[r²SCAN] Sc3InO in P63/mmc: net magnetic moment μ = 0.3 μB/atom
[r²SCAN] Ti3Al13O21 in P-3: net magnetic moment μ = 0.0 μB/atom
[r²SCAN] Al3Hf5N in P63/mcm: net magnetic moment μ = 0.0 μB/atom
[r2SCAN+rVV10] Cd9O2S7 in P21: net magnetic moment μ = 0.0 μB/atom
[r²SCAN] coesite (SiO2) in C2/c: net magnetic moment μ = 0.0 μB/atom
[r²SCAN] Ga2Y in P6/mmm: net magnetic moment μ = 0.0 μB/atom
[r²SCAN] Ga5BeSiBAs8 in P-42m: net magnetic moment μ = 0.0 μB/atom
[r²SCAN] In2Rh2RuHf in P4/nmm: net magnetic moment μ = 0.0 μB/atom
[r²SCAN] ZrSb in P63/mmc: net magnetic moment μ = 0.0 μB/atom
[r²SCAN] V3Ta2Ge in P63/mmc: net magnetic moment μ = 0.0 μB/atom
[r²SCAN] LaNiC2 in Amm2: net magnetic moment μ = 0.0 μB/atom
[r²SCAN] VMgO2 in Fd-3m: net magnetic moment μ = 0.0 μB/atom
[r²SCAN] Ta5Hf3C4 in Pmc21: net magnetic moment μ = 0.0 μB/atom
[r²SCAN] Ni2YSi2 in P4/nmm: net magnetic moment μ = 0.0 μB/atom
[r²SCAN] NbHfS in Pnma: net magnetic moment μ = 0.0 μB/atom
[r²SCAN] AlZr2B2 in P-6m2: net magnetic moment μ = 0.0 μB/atom
[r²SCAN] W7C3 in P63: net magnetic moment μ = 0.0 μB/atom
[r²SCAN] AlIr4TaLi2 in P4/mmm: net magnetic moment μ = 0.0 μB/atom
[r²SCAN] SnSc3N in Pm-3m: net magnetic moment μ = 0.0 μB/atom
[r²SCAN] Hf2B3 in Cmcm: net magnetic moment μ = 0.0 μB/atom
[r²SCAN] FeB-type titanium monosilicide in Pnma: net magnetic moment μ = 0.0 μB/atom
[r²SCAN] Zn2Mg6TeSe2S5 in P-4m2: net magnetic moment μ = 0.0 μB/atom
[r²SCAN] Ba(BF4)2 (barium tetrafluoroborate) in P-4n2: net magnetic moment μ = 0.0 μB/atom
[r²SCAN] HfTaC2 in P63/mmc: net magnetic moment μ = 0.0 μB/atom
[r²SCAN] CoZr2 in I4/mcm: net magnetic moment μ = 0.0 μB/atom
[r²SCAN] beta-ZrSi in Cmcm: net magnetic moment μ = 0.0 μB/atom
[r²SCAN] Sn3In3Cd2O12 in I212121: net magnetic moment μ = 0.0 μB/atom
[r²SCAN] V3B in Cmcm: net magnetic moment μ = 0.0 μB/atom
[r²SCAN] Fe3CoSi8 in C2/m: net magnetic moment μ = 0.1 μB/atom
[r²SCAN] HfWC2 in P63/mmc: net magnetic moment μ = 0.0 μB/atom
[r²SCAN] Hf2ZrO3 in P-62m: net magnetic moment μ = 0.0 μB/atom
[r2SCAN+rVV10] TeO3 in Im-3: net magnetic moment μ = 0.0 μB/atom